DFT results

| Formula | Symmetry | Case | Functional | Result |
|---|---|---|---|---|
| umangite (Cu3Se2) | - | phosphorus atom occupying a selenium lattice site, x_P = 12.5% | PBEsol | length of lattice vector a 6.217 Å; length of lattice vector c 4.294 Å; average bond length at the dopant site (6 nearest neighbors) 2.312 Å; change in average atomic volume -1.540 % |
| MgZnSiO4 | I212121 | Al substituting for Zn, 1 in 4 | PBEsol | length of lattice vector a 6.530 Å; unit-cell edge length b 6.837 Å; length of lattice vector c 7.145 Å; average bond length at the dopant site (4 nearest neighbors) 1.794 Å; change in average atomic volume 0.456 % |
| Hf2ZrWC4 | C2/m, No. 12 | - | PBEsol | length of lattice vector a 10.68 Å; unit-cell edge length b 3.211 Å; length of lattice vector c 5.560 Å; mass per unit volume 12.04 g/cm^3; mean distance to the closest neighbouring atom 2.237 Å; cell angle beta (conventional cell) 100.1 degrees |
| Al2SbAs | P-4m2 | - | PBE | length of lattice vector a 4.226 Å; length of lattice vector c 5.980 Å |
| ZnH2O2 | - | 2D slab | PBE | length of lattice vector a 3.237 Å; thickness between the outermost atoms 4.005 Å |
| InGaAsSb | R3m, No. 160 | phosphorus atom occupying an arsenic lattice site, ε_biaxial = +1.5%, strain plane (0001) in the ordered-cell basis, doping level 1/7 | LDA | length of lattice vector a 4.332 Å; length of lattice vector c 20.89 Å; average bond length at the dopant site (4 nearest neighbors) 2.516 Å; change in average atomic volume -0.345 % |
| TiNbAlC | P-6m2 | N substituting for C, 12.5% N | r2SCAN | length of lattice vector a 3.060 Å; length of lattice vector c 13.88 Å; average bond length at the dopant site (6 nearest neighbors) 2.139 Å; change in average atomic volume -0.501 % |
| Cd2Zr2P3Cl3 | C2/m, No. 12 | - | PBE+D3(BJ) | length of lattice vector a 17.81 Å; unit-cell edge length b 3.749 Å; length of lattice vector c 6.763 Å; mass per unit volume 4.484 g/cm^3; mean distance to the closest neighbouring atom 2.576 Å; cell angle beta (conventional cell) 95.77 degrees |